Simulation summary

| compound | symmetry | functional | mass density [g cm⁻³] | cohesive energy per atom [eV/atom] | DOS at the Fermi level [per eV per atom] |
|---|---|---|---|---|---|
| orthorhombic NbNiB₂ (niobium nickel boride) | Pnma | DFT (r2SCAN) | 7.48 | 6.53 | 0.43 |
| tetragonal Ti₂FeAl intermetallic | P4/mmm | DFT-PBE | 5.03 | 5.08 | 0.86 |